Simulation summary

Compound; Space group; Functional; Result
B12CaSn; Fm-3m; HSE; theoretical bandgap energy 0.9 eV
CuAu4Zn2Ge; R-3m; r²SCAN; "per-atom electron population of the occupied Cu(3d) states 9.8; centre of gravity of the occupied Cu 3d states with respect to the Fermi energy -2.67 eV; per-atom electron population of the occupied Au(5d) states 9.7; centre of gravity of the occupied Au 5d states with respect to the Fermi energy -5.08 eV; per-atom electron population of the occupied Zn(3d) states 10; centre of gravity of the occupied Zn 3d states with respect to the Fermi energy -7.95 eV"